DFT results

| Crystal | Space group | Method | Remark | Formation energy [eV per atom] | measured |
|---|---|---|---|---|---|
| RuFe | Pm-3m | r2SCAN meta-GGA | doubtful: it includes the strain energy of another functional's geometry | 0.09 | - |
| SiO2 | P6222 | r2SCAN meta-GGA | - | -3.05 | SiO2 (alpha quartz, P3121): formation enthalpy = -910.94 kJ/mol |
| Sn₂GeSi₂ | Imm2 | DFT-LDA | - | 0.13 | - |
| SbNbTe4 | Cmmm | DFT (PBE) | - | -0.06 | - |